Calculated properties

crystal, space group, case, method, lowest plasma energy E_p over electric-field directions [eV], "principal plasma energy ratio ħω_p,mid/ħω_p,max", reflectance (633 nm) [%], −ε_1/ε_2 at 633 nm, CIE L*, red–green coordinate a*
C3 N1 Ti4, Pm-3m, "wavelength: 633, thickness: 10", r2SCAN, 4.82, 1, 39, 0.00, 69, 2